CrHf2CN2 (P3m1), (11-20) surface, 7.9 Å film; DFT (PBEsol); mean nearest-neighbor separation 2.046 Å; slab thickness between the outermost nuclei 6.270 Å; smallest interatomic separation 1.839 Å
trigonal AlAsInP (P3m1, trigonal), (11-20) facet, 8.2 Å film; r2SCAN meta-GGA; mean nearest-neighbor separation 2.409 Å; slab thickness between the outermost nuclei 6.624 Å; smallest interatomic separation 2.302 Å
NbWSe4 (Cm), sheet, 1 layer; r²SCAN+D3(BJ); mean nearest-neighbor separation 2.545 Å; thickness d from the bottommost to the topmost atom 3.395 Å; unit cell dimension a 3.388 Å; lattice constant b 5.870 Å
BaCr2As2 (I4/mmm), (101) surface, 11.5 Å film; DFT (PBEsol) (remark: not the ground state); mean nearest-neighbor separation 2.575 Å; smallest interatomic separation 2.380 Å
orthorhombic NiSi2Ti (Pmn2_1, orthorhombic), (100) facet, 3.8 Å film; DFT (PBEsol); mean nearest-neighbor separation 2.357 Å; slab thickness between the outermost nuclei 2.259 Å; smallest interatomic separation 2.271 Å
Al3Pt2, (10-10) surface slab, about 11 Å thick, with Si for the outermost Al; DFT (PBEsol); mean nearest-neighbor separation 2.459 Å; thickness d from the bottommost to the topmost atom 9.364 Å; first-neighbor distance from a substitutional site to the film's host atoms 2.366 Å
rhombohedral AgAu (R-3m, rhombohedral), (10-10) facet, 5.9 Å film; DFT (PBE); mean nearest-neighbor separation 2.844 Å; slab thickness between the outermost nuclei 4.906 Å; smallest interatomic separation 2.819 Å
NaCl-type yttrium bismuthide, (001) facet, 15.8 Å film; DFT (PBE); mean nearest-neighbor separation 3.119 Å; slab thickness between the outermost nuclei 12.97 Å; smallest interatomic separation 3.054 Å
Sc4AlN5 (C2/m), (100) surface, 13.6 Å film; DFT (PBE); mean nearest-neighbor separation 2.096 Å; slab thickness between the outermost nuclei 12.28 Å; smallest interatomic separation 1.886 Å
rhombohedral F4PbSr (R-3m, rhombohedral), (11-20) facet, 6.3 Å film; DFT (PBE); mean nearest-neighbor separation 2.471 Å; slab thickness between the outermost nuclei 4.021 Å; smallest interatomic separation 2.431 Å
Zn2Te3O8 (C2/c), (001) surface, 11.5 Å film; DFT (PBEsol); mean nearest-neighbor separation 1.914 Å; slab thickness between the outermost nuclei 10.81 Å; smallest interatomic separation 1.856 Å
tetragonal N2TiZr (P4/mmm, tetragonal), (110) facet, 6.7 Å film; DFT (PBE); mean nearest-neighbor separation 2.152 Å; slab thickness between the outermost nuclei 4.640 Å; smallest interatomic separation 2.010 Å
monoclinic C6Ti5V (C2/m, monoclinic), (010) facet, 13.6 Å film; DFT (PBEsol); mean nearest-neighbor separation 2.075 Å; slab thickness between the outermost nuclei 11.97 Å; smallest interatomic separation 2.007 Å
orthorhombic MoNb (Cmmm, orthorhombic), (100) facet, 8.1 Å film; DFT (PBE); mean nearest-neighbor separation 2.683 Å; slab thickness between the outermost nuclei 6.338 Å; smallest interatomic separation 2.621 Å
Ge3H, two-dimensional crystal, with Cl for the outermost H; DFT (PBE); mean nearest-neighbor separation 2.333 Å; thickness d from the bottommost to the topmost atom 11.80 Å; first-neighbor distance from a substitutional site to the film's host atoms 2.181 Å
Cu (copper), (111) facet, 16.8 Å film; DFT (PBE); mean nearest-neighbor separation 2.563 Å; slab thickness between the outermost nuclei 14.65 Å; smallest interatomic separation 2.559 Å
monoclinic Ga6S2Se3Te (Cm, monoclinic), two-dimensional crystal, 1 layer; PBE+D3(BJ); mean nearest-neighbor separation 2.441 Å; thickness d from the bottommost to the topmost atom 4.983 Å; unit cell dimension a 6.517 Å
trigonal C2Ge2Pb3Sn (P3m1, trigonal), (11-20) facet, 4.1 Å film; DFT (PBE); mean nearest-neighbor separation 2.366 Å; slab thickness between the outermost nuclei 3.423 Å; smallest interatomic separation 2.172 Å
tetragonal CdCoIrSi (P4mm, tetragonal), (110) facet, 8.0 Å film; DFT (PBEsol); mean nearest-neighbor separation 2.443 Å; slab thickness between the outermost nuclei 6.400 Å; smallest interatomic separation 2.252 Å
orthorhombic Ge2NiZr (Pmn2_1, orthorhombic), (100) facet, 7.9 Å film; DFT (PBE); mean nearest-neighbor separation 2.500 Å; slab thickness between the outermost nuclei 6.169 Å; smallest interatomic separation 2.342 Å
orthorhombic Ag2Pd (Immm, orthorhombic), (001) facet, 8.6 Å film; DFT (PBE); mean nearest-neighbor separation 2.818 Å; slab thickness between the outermost nuclei 7.081 Å; smallest interatomic separation 2.810 Å
rhombohedral PdZn (R-3m, rhombohedral), (11-20) facet, 4.2 Å film; DFT-LDA; mean nearest-neighbor separation 2.540 Å; slab thickness between the outermost nuclei 2.789 Å; smallest interatomic separation 2.529 Å
rhombohedral InGaZnO4 (IGZO) (R3m, rhombohedral), (11-20) facet, 5.0 Å film; DFT (PBEsol); mean nearest-neighbor separation 1.936 Å; slab thickness between the outermost nuclei 3.551 Å; smallest interatomic separation 1.839 Å
trigonal Ge3SSeTe (P3m1, trigonal), (11-20) facet, 4.0 Å film; DFT (PBEsol); mean nearest-neighbor separation 2.525 Å; slab thickness between the outermost nuclei 2.358 Å; smallest interatomic separation 2.413 Å
rhombohedral C2HfSi (R3m, rhombohedral), (11-20) facet, 6.6 Å film; r2SCAN meta-GGA; mean nearest-neighbor separation 1.913 Å; slab thickness between the outermost nuclei 5.251 Å; smallest interatomic separation 1.811 Å
rhombohedral F2NaTl (R-3m, rhombohedral), (11-20) facet, 7.0 Å film; DFT (PBEsol); mean nearest-neighbor separation 2.268 Å; slab thickness between the outermost nuclei 6.373 Å; smallest interatomic separation 2.197 Å
triclinic Al4Li9 (P-1, triclinic), (110) facet, 13.0 Å film; DFT (PBE); mean nearest-neighbor separation 2.700 Å; slab thickness between the outermost nuclei 12.84 Å; smallest interatomic separation 2.626 Å
tetragonal NbO4W (P-42_1m, tetragonal), (100) facet, 4.9 Å film; DFT (PBEsol); mean nearest-neighbor separation 1.914 Å; slab thickness between the outermost nuclei 5.130 Å; smallest interatomic separation 1.869 Å
Al2AsBi (P3m1), (11-20) surface, 4.2 Å film; DFT (PBEsol); mean nearest-neighbor separation 2.489 Å; slab thickness between the outermost nuclei 3.127 Å; smallest interatomic separation 2.412 Å
hexagonal InS3Sc (P6_3/mmc, hexagonal), (10-10) facet, 14.4 Å film; DFT (PBE); mean nearest-neighbor separation 2.526 Å; slab thickness between the outermost nuclei 13.09 Å; smallest interatomic separation 2.388 Å
YRh2Ge2 (I4/mmm), (100) surface, 8.2 Å film; r2SCAN meta-GGA; mean nearest-neighbor separation 2.532 Å; slab thickness between the outermost nuclei 6.502 Å; smallest interatomic separation 2.397 Å
orthorhombic Fe5Ni4Pt (Pmmm, orthorhombic), (110) facet, 8.4 Å film; DFT (PBE); mean nearest-neighbor separation 2.481 Å; slab thickness between the outermost nuclei 6.525 Å; smallest interatomic separation 2.464 Å